* ScFeIrRh (110) (F-43m), 6.5 Å film: DFT (PBEsol) surface energy per unit area 1.9 J m⁻²